Q: What does MACE-MPA-0+D3(BJ) (machine-learned potential) give for Ca2BiTaO6 [C2/m]?
A: The volume is 14.1 A^3/atom.